First-principles data

## CaMg2PAs (P3m1)
GLLB-SC results
hole mass (harmonic mean over directions): 0.403 m_e

## Li2HgTe2 (I4/mmm, #139)
rMGGAC results
hole mass (harmonic mean over directions): 0.526 m_e
median energy of the optical transitions: 5.148 eV

## BeZn3SeTe3 (Cm, #8)
r2SCAN+SOC results
hole mass (harmonic mean over directions): 0.276 m_e

## CsYO2 (R-3m)
PBEsol results
hole mass (harmonic mean over directions): 1.040 m_e
shear modulus (Hill average): 47.78 GPa
Young's modulus (Hill average): 121.1 GPa
elastic constant C11: 190.3 GPa
elastic constant C12: 54.72 GPa

## Zn6S3Se2Te (P3m1, #156)
PBEsol results
remark: doubtful: the gap is so narrow that the bands may be inverted
hole mass (harmonic mean over directions): 0.267 m_e

## LiTlS (P3m1, #156)
WC results
hole mass (harmonic mean over directions): 0.465 m_e

## WMo2STe5 (Cm, #8)
rVV10 results
hole mass (harmonic mean over directions): 1.299 m_e
shear modulus (Hill average): 24.34 GPa
Young's modulus (Hill average): 60.70 GPa
highest zone-centre vibration of the computed cell: 338.5 cm⁻¹
Poisson's ratio (Hill average): 0.247

## AlNbO4 (F-43m)
r2SCAN results
remark: doubtful
hole mass (harmonic mean over directions): 2.347 m_e